Computed values

The initial uptake of bis(ethylcyclopentadienyl)ruthenium after the inhibitor diethyl sulfide (100 Pa; a layer with a one-molecule gap in each cell wherever it stays) on bare Ru(0001) versus methylated amorphous SiO$_2$ (a model of SiOCH), with 2.8 Si-CH$_3$ and 1.4 OH per nm² (partial pressure of the precursor: 10 Pa) was studied in transition-state theory on optB88-vdW//r²SCAN+rVV10 (no better than guessing on published processes) (remark: r2SCAN+rVV10 missed its lab check on sticking probabilities; first steps on ideal surfaces, not a film's selectivity; one patch of a glass that a learned potential made; the slab may have a lower form; this approach missed its lab check on selectivity; uptake on Ru(0001) is rough; uptake on SiOCH may be too high), where its log10 of the relative uptake rate on Ru(0001) versus SiOCH at 250 °C equals 13.4 and its log10 of the relative uptake rate on Ru(0001) versus SiOCH at 350 °C equals 10.4.